ZnSiAsP (space group I212121) was studied in PET-MAD-S 1.6+D3(BJ) (machine-learned potential), where its energy of mixing from ZnSiP2 and ZnSiAs2 in the I-42d structure equals 7.806 meV/atom.
SbRh₃ (space group Pm3̄m, No. 221) (-2.4% equibiaxial strain in (001)) was studied in PBEsol+SOC, where its volume equals 15 Å³/atom.
Within HSE, Cd₃Zn₂SeS₃Te (space group Cm, No. 8) is found to have a density of 5.040 g/cm³, a mean distance to the nearest neighbour of 2.472 Å, a lattice constant a of 21.80 Å, a lattice constant b of 4.147 Å, a lattice constant c of 5.827 Å and a β of the conventional cell of 105.4 °.
Within HSE, Cd3Hg2S4Te (space group Imm2) is found to have a calculated band gap of 0.7 eV.
Within GGA-PBEsol, VIr3 (space group Pm-3m) is found to have an elastic constant C44 of 288.6 GPa, a Poisson's ratio (Hill average) of 0.231, a longitudinal speed of sound in a polycrystal of 5.932 km/s, a transverse speed of sound in a polycrystal of 3.510 km/s and an elastic Debye temperature of 484.0 K.
Within HISS, AgYZn4 (space group P6/mmm) is found to have a calculated band gap of 0.0 eV.
AgTi₄ (space group I4/mmm, No. 139) (under +3% shear between [100] and [001]) was studied in GGA-PBEsol, where its lowest optical phonon at the zone centre (negative if imaginary) equals 94.98 cm⁻¹.
KRbAl2O4 (space group I-4) was studied in MS1, where its formation energy equals -2.7 eV/atom.